Calculated properties

[PBE+U] LiPdMnF6 (space group P42nm): volume = 13 Å³/atom
[PET-OMat-S (machine-learned potential)] Al3Cu (space group P4/mmm) (remark: without LO-TO splitting): top optical phonon = 289 cm-1
[MACE-MPA-0 (machine-learned potential)] Ge5Si7 (space group Cm), +1% biaxial strain in the (001) plane: volume = 22 Å³/atom
[PBE+U] Nb2V2Zn2O9 (space group P-3c1): energy of formation = -2.5 eV/atom
[PBE+D3(BJ)] cinnabar (HgS) (space group P3221), -1.5% biaxial strain in the (10-10) plane: mean electron mass = 0.69 m_e; vs experiment: unstrained HgS (zinc blende, F-43m): electron mass = 0.05 m_e
[DFT (PBE)] palladium ditelluride (space group P-3m1), +2% biaxial strain in the (0001) plane, other dimensions held: mean distance to the nearest neighbour = 2.752 Å, shortest distance from Pd to its first shell of neighbours = 2.752 Å, longest distance from Pd to its first shell of neighbours = 2.752 Å
[GFN1-xTB (tight binding)] Sn3Ge3Si4 (space group Imm2), +2.4% biaxial strain in the (100) plane: volume = 26 Å³/atom
[GFN1-xTB (tight binding)] Ga2PAs (space group Pmn21), -1% biaxial strain in the (001) plane: volume = 23 Å³/atom
[DFT (PBE)] Zn6CdMgS8 (space group P-42m): elastic constant C13 = 54.07 GPa, elastic constant C33 = 87.90 GPa, elastic constant C44 = 39.08 GPa, Poisson's ratio (Hill average) = 0.312, longitudinal speed of sound in a polycrystal = 5.187 km/s, transverse speed of sound in a polycrystal = 2.711 km/s
[DFT (r2SCAN)] InSc3N4 (space group P21/m), -0.75% uniaxial strain along [100]: hole mass (harmonic mean over directions) = 0.546 m_e, energy relative to the unstrained cell = 0.799 meV/atom, uniaxial stress, positive in tension = -2.643 GPa
[PET-MAD-S 1.6 (machine-learned potential)] LiSbSe2 (space group R-3m): elastic constant C44 = 21.68 GPa, Poisson's ratio (Hill average) = 0.239, longitudinal speed of sound in a polycrystal = 3.724 km/s, transverse speed of sound in a polycrystal = 2.180 km/s, elastic Debye temperature = 252.4 K
[DFT (PBEsol)] ZrHfCa2O6 (space group Fm-3m): lowest optical phonon at the zone centre (negative if imaginary) = -235.1 cm⁻¹
[MACE-MPA-0 (machine-learned potential)] zinc silicon nitride (space group P3m1), at 3 GPa: volume = 11 Å³/atom
[SevenNet-0+D3(BJ) (machine-learned potential)] CdBa4O5 (space group I4/mmm): energy of formation = -2.3 eV/atom
[TPSS] Ni5Fe3 (space group Pmm2): net moment = 1.4 μB/atom
[DFT (PBEsol)] AgCo (space group Cmmm): density of states within about 0.2 eV of the Fermi level = 1.158 states/eV per atom, mean Fermi velocity = 3.145 10⁵ m/s, spin polarisation near the Fermi level = -74.97 %, largest spin moment on one atom = 1.828 μB